Calculated properties

[optB88-vdW//r2SCAN+rVV10] a-HfO2 (6.7 OH/nm²), reaction Hf(NMe2)4 → HfC8H24N4(H)* (in which the surface's O-H bond parts, with what it took from the surface in brackets; Hf(NMe2)4 = tetrakis(dimethylamido)hafnium) at a full inhibitor layer of p-toluidine (bound by toluidine + OH* → C7H8N* + H2O; 4.2 per nm²), less one molecule per cell,, 1.19 nm² supercell (remark: not checked against measurements; one patch of a glass that a learned potential made): ΔE‡ relative to the separated reactants = -0.53 eV, transition-state energy relative to the adsorbed state = 0.65 eV, energy change of reaction from isolated reactants to adsorbed products = -1.20 eV
[optB88-vdW//r2SCAN+rVV10] bare Ru(0001) surface, reaction Ru(EtCp)2 → C14H17Ru* + H* (by C-H scission; Ru(EtCp)2 = bis(ethylcyclopentadienyl)ruthenium) at a full inhibitor layer of octylphosphonic acid (bound by OctPO3H2 → PC8H18O3* + ½ H2; 5.7 per nm²), less one molecule per cell,, 1.57 nm² supercell (remark: not checked against measurements; from a constrained structure, not a true saddle; the reference layer relaxed to a lower form): ΔE‡ relative to the separated reactants = 2.93 eV, transition-state energy relative to the adsorbed state = 3.87 eV, TS energy on the inhibited surface relative to that on the uninhibited surface, each at its best site = 4.61 eV
[r2SCAN+rVV10] bare W(110), reaction Ta(NMe2)5 → Ta(NMe2)4* + NMe2* (Ta(NMe2)5 = pentakis(dimethylamido)tantalum) at a full inhibitor layer of aniline (bound by aniline → C6H6N* + ½ H2; 2.7 per nm²), 1.48 nm² cell: r‡(Ta–N) for the reacting atoms = 3.31 Å, r‡(N–W) for the reacting atoms = 2.48 Å
[r2SCAN+rVV10] pristine TiN(100), full inhibitor layer of iodoethane (bound by EtI → C2H5* + I*), surface cell area 1.78 nm², 1.7 molecules nm⁻² (remark: this method missed its lab check on layers' densities and losses; its electronic state is in doubt): mean ΔE_rxn per molecule = -2.14 eV
[transition-state theory on ωB97M-V//r2SCAN+rVV10] methylated amorphous SiO2 (a model of SiOCH), with 2.8 Si-CH3 and 1.4 OH per nm², reaction [C2H3O2]* + Ru(PhEt)(Et-chd) → [C2H3O2]Ru(PhEt)* + Et-chd (Ru(PhEt)(Et-chd) = (1-ethyl-1,4-cyclohexadiene)(ethylbenzene)ruthenium) at a full inhibitor layer of acetic acid (bound by AcOH + OH* → C2H3O2* + H2O; 0.7 per nm²), 1.45 nm² cell, gas at 10 Pa (remark: not checked against measurements; no saddle was found; one patch of a glass that a learned potential made; the products lie above the transition state; the slab may have a lower form; with estimated vibrations): log10 of the reaction probability per surface collision at 250 °C = -24.7
[rev-vdW-DF2//r2SCAN+rVV10] bare Cu(100), bis(ethylcyclopentadienyl)ruthenium adsorbed on a full inhibitor layer of aniline (bound by aniline → C6H6N* + ½ H2; 3.9 per nm²), 1.01 nm² cell (remark: not checked against measurements; crowded by its periodic images): adsorption energy for molecular (undissociated) adsorption, negative if favorable = -0.77 eV